Computed values

At the r2SCAN level, In2Sn (space group C2/m, no. 12) shows a width of the hyperbolic region of 0.00 eV and a ⟨ε2^inter⟩ (800–2500 nm) of 74.
According to r²SCAN+U+rVV10, Fe2VCl8 (space group C2/m) has a V/N of 24.9 Å^3/atom.
According to r²SCAN+rVV10, LaSr3Te4 (space group Cmmm, no. 65) has a bulk modulus of 42 GPa.
According to r²SCAN+rVV10, Ba3N3Si (space group Cmce, no. 64) has a plasma energy ħω_p of 1.62 eV, a Fermi-surface rms average of vF of 3.92 ×10⁵ m/s, a resistivity–mean free path product (ρλ) of 75.6 ×10⁻¹⁶ Ω m², a lowest plasma frequency ωp of 0.09 eV, a largest intraband plasma frequency of 2.04 eV and a ρλ along the most favorable axis of 48.3 ×10⁻¹⁶ Ω m².
According to r²SCAN+U, Br6KNa2U (space group R3, no. 146) has a net magnetization of 0.30 μ_B/atom.
At the r²SCAN shifted to the HSE06 gap level, K4Na2Si6O15 (space group C2/c) shows a static index of refraction (electronic only) of 1.51, a high-frequency dielectric constant ε∞ of 2.28, a refractive index at a wavelength of 589 nm of 1.52, a long-wavelength refractive-index anisotropy of 0.017, a birefringence at 589 nm of 0.017 and an Abbe number Vd of 71.
At the r²SCAN+rVV10 level, Se4TeV (space group C2/m, no. 12) shows a bulk modulus of 34 GPa.
According to r2SCAN, CaIn4Mg2Sr (space group R-3m, no. 166) has an EFG tensor eigenvalue Vzz for Sr of -0.29 ×10²¹ V/m², a ηQ(Sr) of 0.00, a magnitude of e²qQ/h at the Sr site of 2.12 MHz, a Sr NQR frequency ν_NQR (highest line) of 0.353 MHz, an EFG tensor eigenvalue Vzz for Ca of -0.74 ×10²¹ V/m² and a ηQ(Ca) of 0.00.
At the r2SCAN level, CaO6RhTe (space group P-31c, no. 163) shows a me* in the ab plane of 5.1 m_e and a me* along c of 6.9 m_e.
At the r2SCAN level, Ga20Mo4Te (space group I4/m, no. 87) shows an E_form of -0.15 eV per atom.
At the r2SCAN level, Ag3Bi3SnS8 (space group R-3m) shows a me* in the ab plane of 0.49 m_e and a me* along c of 1.6 m_e.
According to r²SCAN+rVV10, Ir2Sb3Sr3 (space group Cmcm, no. 63) has a plasma energy ħω_p of 2.94 eV, a Fermi-surface rms average of vF of 3.98 ×10⁵ m/s, a resistivity–mean free path product (ρλ) of 25.6 ×10⁻¹⁶ Ω m², a lowest plasma frequency ωp of 1.85 eV, a largest intraband plasma frequency of 4.08 eV and a ρλ along the most favorable axis of 15.0 ×10⁻¹⁶ Ω m².
At the r2SCAN level, Nb3Au (space group Cmmm) shows a Fermi-level DOS including spin-orbit effects of 0.71 per eV per atom.
At the r2SCAN level, BCo3Zr (space group Pm-3m, no. 221) shows a shear elastic modulus of 97.6 GPa, a Young's modulus (Y) of 250 GPa, a Poisson ratio of 0.28, a density ρ of 8.03 g/cc, a bulk modulus B of 192 GPa and an elastic anisotropy index Aᵁ of 0.84.
At the r²SCAN+rVV10 level, AgBr6Fr2In (space group Fm-3m, no. 225) shows a ⟨V_Bader⟩(Fr) of 42.0 Å³, a ⟨V_Bader⟩(Ag) of 19.1 Å³, a ⟨V_Bader⟩(In) of 15.3 Å³ and a ⟨V_Bader⟩(Br) of 35.8 Å³.
At the HSE06 level, C20H32CoN10O8 (space group P-1, no. 2) shows a theoretical direct band gap of 4.61 eV.